First-principles data

formula, case, functional, remark, result
anatase TiO2, "F substitutional on O adjacent to a Mg substitutional on Ti, charge 0, spin 1/2, about C2v symmetry, nucleus: Ti with 6 O at 1.84 to 2.07 Å, 2.07 Å from the atom with the most spin, mean of 2 alike", HSE06, this charge is never the stable one, principal ⁴⁷Ti hyperfine value (smallest in size) 2.97 MHz; principal ⁴⁷Ti hyperfine value (middle in size) 3.46 MHz; principal ⁴⁷Ti hyperfine value (largest in size) 3.58 MHz; core-polarization part of the isotropic ⁴⁷Ti hyperfine coupling -1.16 MHz
gaseous RuCl(NH2), name: amidochlororuthenium, binary-encounter-Bethe (BEB) theory on G0W0 levels//ωB97X-D3(BJ), not checked against measurements, total electron-impact ionization cross section at 10 eV 0.142 Å²; total electron-impact ionization cross section at 12 eV 0.920 Å²; total electron-impact ionization cross section at 15 eV 2.83 Å²; total electron-impact ionization cross section at 20 eV 5.71 Å²; total electron-impact ionization cross section at 30 eV 9.35 Å²; total electron-impact ionization cross section at 50 eV 12.1 Å²